formula & space group & method & remark & result \\
\hline
Ba$_{2}$GaSbO & No. 11 & HSE06 + spin-orbit coupling & - & intrinsic carrier concentration at 300 K 6.2e+14 per cm³; intrinsic carrier concentration at 600 K 2.6e+17 per cm³; intrinsic carrier concentration at 900 K 2.8e+18 per cm³ \\
CoSbP & P21/c & r2SCAN + spin-orbit coupling & The undoped crystal's own electrons and holes change the coefficient by 10 μV/K or more up to 10¹⁸ per cm³ at 300 K, up to 10¹⁹ at 600 K and up to 10²⁰ at 900 K, and the second set's often at heavier doping and lower temperature too. Those values hang on the gap, and on giving electrons and holes the same relaxation time. r2SCAN usually makes a gap too narrow. HSE06 gives these bands a gap of 0.28 eV & intrinsic carrier concentration at 300 K 5.7e+17 per cm³; intrinsic carrier concentration at 600 K 1.3e+19 per cm³; intrinsic carrier concentration at 900 K 5.5e+19 per cm³ \\
BaSe$_{2}$ & No. 15 & HSE06 + spin-orbit coupling & - & intrinsic carrier concentration at 900 K 1.9e+16 per cm³ \\
anti-K2NiF4-type Ca$_{4}$P$_{2}$O & - & r2SCAN + spin-orbit coupling & - & intrinsic carrier concentration at 900 K 2.9e+15 per cm³ \\
BeZnSn2As4 & I-42m & r2SCAN + spin-orbit coupling & The undoped crystal's own electrons and holes change the coefficient by 10 μV/K or more up to 10¹⁸ per cm³ at 600 K and up to 10¹⁹ at 900 K, and the second set's often at heavier doping and lower temperature too. Those values, of which some even have their sign reversed, hang on the gap, and on giving electrons and holes the same relaxation time. r2SCAN usually makes a gap too narrow. HSE06 gives these bands a gap of 0.73 eV & intrinsic carrier concentration at 300 K 1.9e+15 per cm³; intrinsic carrier concentration at 600 K 3e+17 per cm³; intrinsic carrier concentration at 900 K 2.4e+18 per cm³ \\
BaPt$_{2}$P$_{3}$ & No. 14 & r2SCAN + spin-orbit coupling & The undoped crystal's own electrons and holes change the coefficient by 10 μV/K or more up to 10¹⁸ per cm³ at 300 K, up to 10²⁰ at 600 K and up to 10²⁰ at 900 K, and the second set's often at heavier doping and lower temperature too. Those values hang on the gap, and on giving electrons and holes the same relaxation time. r2SCAN usually makes a gap too narrow. HSE06 gives these bands a gap of 0.46 eV & intrinsic carrier concentration at 300 K 6.6e+17 per cm³; intrinsic carrier concentration at 600 K 1.5e+19 per cm³; intrinsic carrier concentration at 900 K 6.2e+19 per cm³ \\
Ba2NCl & R-3m & r2SCAN + spin-orbit coupling & The undoped crystal's own electrons and holes change the coefficient by 10 μV/K or more up to 10¹⁸ per cm³ at 900 K, and the second set's often at heavier doping and lower temperature too. Those values hang on the gap, and on giving electrons and holes the same relaxation time. r2SCAN usually makes a gap too narrow. HSE06 gives these bands a gap of 1.88 eV & intrinsic carrier concentration at 600 K 3.1e+15 per cm³; intrinsic carrier concentration at 900 K 2.9e+17 per cm³ \\
chalcopyrite CuInTe$_{2}$ & - & HSE06 + spin-orbit coupling & - & intrinsic carrier concentration at 600 K 3.3e+15 per cm³; intrinsic carrier concentration at 900 K 1e+17 per cm³ \\
IrP$_{2}$ & No. 14 & HSE06 + spin-orbit coupling & - & intrinsic carrier concentration at 600 K 8e+14 per cm³; intrinsic carrier concentration at 900 K 7.5e+16 per cm³ \\
RbNdTe2 & R-3m & r2SCAN + spin-orbit coupling & - & intrinsic carrier concentration at 900 K 3.2e+16 per cm³ \\
LiYbBi & No. 62 & r2SCAN + spin-orbit coupling & The undoped crystal's own electrons and holes change the coefficient by 10 μV/K or more up to 10²¹ per cm³ at 300 K, up to 10²¹ at 600 K and up to 10²¹ at 900 K, and the second set's often at heavier doping and lower temperature too. Those values, of which some even have their sign reversed, hang on the overlap, and on giving electrons and holes the same relaxation time. r2SCAN can close a real gap; The holes are so heavy that they may hop rather than move in bands, which the calculation assumes & intrinsic carrier concentration at 300 K 6e+20 per cm³; intrinsic carrier concentration at 600 K 1.3e+21 per cm³; intrinsic carrier concentration at 900 K 2.1e+21 per cm³ \\
pavonite (AgBi$_{3}$S$_{5}$) & - & r2SCAN + spin-orbit coupling & The undoped crystal's own electrons and holes change the coefficient by 10 μV/K or more up to 10¹⁹ per cm³ at 600 K and up to 10²⁰ at 900 K, and the second set's often at heavier doping and lower temperature too. Those values, of which some even have their sign reversed, hang on the gap, and on giving electrons and holes the same relaxation time. r2SCAN usually makes a gap too narrow. HSE06 gives these bands a gap of 0.64 eV & intrinsic carrier concentration at 300 K 2.3e+16 per cm³; intrinsic carrier concentration at 600 K 2.2e+18 per cm³; intrinsic carrier concentration at 900 K 1.4e+19 per cm³ \\
wurtzite GaSb & - & r2SCAN + spin-orbit coupling & The undoped crystal's own electrons and holes change the coefficient by 10 μV/K or more up to 10¹⁹ per cm³ at 600 K and up to 10¹⁹ at 900 K, and the second set's often at heavier doping and lower temperature too. Those values, of which some even have their sign reversed, hang on the gap, and on giving electrons and holes the same relaxation time. r2SCAN usually makes a gap too narrow. HSE06 gives these bands a gap of 0.50 eV & intrinsic carrier concentration at 300 K 3.3e+16 per cm³; intrinsic carrier concentration at 600 K 9.9e+17 per cm³; intrinsic carrier concentration at 900 K 4.9e+18 per cm³ \\
C$_{5}$H$_{4}$Cl$_{2}$Cu$_{3}$N$_{3}$ & No. 11 & r2SCAN + spin-orbit coupling & The undoped crystal's own electrons and holes change the coefficient by 10 μV/K or more up to 10¹⁸ per cm³ at 600 K and up to 10²⁰ at 900 K, and the second set's often at heavier doping and lower temperature too. Those values, of which some even have their sign reversed, hang on the gap, and on giving electrons and holes the same relaxation time. r2SCAN usually makes a gap too narrow. HSE06 gives these bands a gap of 2.11 eV; The holes are so heavy that they may hop rather than move in bands, which the calculation assumes & intrinsic carrier concentration at 600 K 2.1e+17 per cm³; intrinsic carrier concentration at 900 K 5.9e+18 per cm³ \\
antifluorite Mg$_{2}$Ge & - & HSE06 + spin-orbit coupling & - & intrinsic carrier concentration at 300 K 2.5e+15 per cm³; intrinsic carrier concentration at 600 K 6.3e+17 per cm³; intrinsic carrier concentration at 900 K 5.4e+18 per cm³ \\
YAgOTe & No. 129 & r2SCAN + spin-orbit coupling & - & intrinsic carrier concentration at 900 K 7.7e+15 per cm³ \\
TeSe$_{5}$ & No. 5 & HSE06 + spin-orbit coupling & - & intrinsic carrier concentration at 900 K 3.1e+16 per cm³ \\
Rh$_{2}$TeO$_{6}$ & No. 136 & r2SCAN + spin-orbit coupling & The undoped crystal's own electrons and holes change the coefficient by 10 μV/K or more up to 10²⁰ per cm³ at 300 K, up to 10²¹ at 600 K and up to 10²¹ at 900 K, and the second set's often at heavier doping and lower temperature too. Those values, of which some even have their sign reversed, hang on the gap, and on giving electrons and holes the same relaxation time. r2SCAN usually makes a gap too narrow. HSE06 gives these bands a gap of 1.51 eV & intrinsic carrier concentration at 300 K 2.5e+19 per cm³; intrinsic carrier concentration at 600 K 1.9e+20 per cm³; intrinsic carrier concentration at 900 K 4.7e+20 per cm³ \\
Au$_{2}$HfTe$_{3}$ & No. 12 & HSE06 + spin-orbit coupling & - & intrinsic carrier concentration at 600 K 1.1e+17 per cm³; intrinsic carrier concentration at 900 K 2.4e+18 per cm³ \\
Y2Ru3Ge5 & Ibam & HSE06 + spin-orbit coupling & - & intrinsic carrier concentration at 300 K 1.4e+20 per cm³; intrinsic carrier concentration at 600 K 2.6e+20 per cm³; intrinsic carrier concentration at 900 K 4.1e+20 per cm³ \\
Hg$_{2}$BeTe$_{3}$ & No. 36 & r2SCAN + spin-orbit coupling & The undoped crystal's own electrons and holes change the coefficient by 10 μV/K or more up to 10¹⁸ per cm³ at 900 K, and the second set's often at heavier doping and lower temperature too. Those values hang on the gap, and on giving electrons and holes the same relaxation time. r2SCAN usually makes a gap too narrow. HSE06 gives these bands a gap of 0.93 eV & intrinsic carrier concentration at 300 K 1.8e+13 per cm³; intrinsic carrier concentration at 600 K 2.1e+16 per cm³; intrinsic carrier concentration at 900 K 3.5e+17 per cm³ \\
Sb2OSeS & C2/m & r2SCAN + spin-orbit coupling & The undoped crystal's own electrons and holes change the coefficient by 10 μV/K or more up to 10¹⁸ per cm³ at 900 K, and the second set's often at heavier doping and lower temperature too. Those values hang on the gap, and on giving electrons and holes the same relaxation time. r2SCAN usually makes a gap too narrow. HSE06 gives these bands a gap of 1.57 eV & intrinsic carrier concentration at 600 K 1.2e+15 per cm³; intrinsic carrier concentration at 900 K 1.2e+17 per cm³ \\
BaHgSn & No. 194 & HSE06 + spin-orbit coupling & - & intrinsic carrier concentration at 300 K 3.6e+19 per cm³; intrinsic carrier concentration at 600 K 6.2e+19 per cm³; intrinsic carrier concentration at 900 K 1e+20 per cm³ \\
ordered CuBSe$_{1.5}$S$_{0.5}$ & No. 5 & r2SCAN + spin-orbit coupling & - & intrinsic carrier concentration at 900 K 2.2e+15 per cm³ \\
AuSiP & No. 160 & HSE06 + spin-orbit coupling & - & intrinsic carrier concentration at 900 K 4.9e+16 per cm³ \\
ordered Mg$_{0.5}$Cd$_{0.5}$SnP$_{2}$ & No. 82 & HSE06 + spin-orbit coupling & - & intrinsic carrier concentration at 900 K 5.9e+14 per cm³ \\
La$_{2}$Ag$_{2}$O$_{2}$SeS & No. 99 & r2SCAN + spin-orbit coupling & - & intrinsic carrier concentration at 900 K 2.1e+15 per cm³ \\
DyRh3C & Pm-3m & HSE & - & intrinsic carrier concentration at 300 K 6.7e+20 per cm³; intrinsic carrier concentration at 600 K 6.9e+20 per cm³; intrinsic carrier concentration at 900 K 7.4e+20 per cm³ \\
TlTbSe$_{2}$ & No. 166 & r2SCAN + spin-orbit coupling & - & intrinsic carrier concentration at 900 K 1.6e+16 per cm³ \\
GeSe & No. 166 & HSE06 + spin-orbit coupling & - & intrinsic carrier concentration at 300 K 7.3e+17 per cm³; intrinsic carrier concentration at 600 K 1.1e+19 per cm³; intrinsic carrier concentration at 900 K 3.2e+19 per cm³ \\
PrP & No. 225 & HSE & - & intrinsic carrier concentration at 300 K 1.6e+20 per cm³; intrinsic carrier concentration at 600 K 1.7e+20 per cm³; intrinsic carrier concentration at 900 K 2e+20 per cm³ \\
Ba$_{2}$Te$_{3}$ & No. 2 & r2SCAN + spin-orbit coupling & The undoped crystal's own electrons and holes change the coefficient by 10 μV/K or more up to 10¹⁸ per cm³ at 900 K, and the second set's often at heavier doping and lower temperature too. Those values hang on the gap, and on giving electrons and holes the same relaxation time. r2SCAN usually makes a gap too narrow. HSE06 gives these bands a gap of 1.41 eV & intrinsic carrier concentration at 600 K 5.7e+15 per cm³; intrinsic carrier concentration at 900 K 3.3e+17 per cm³ \\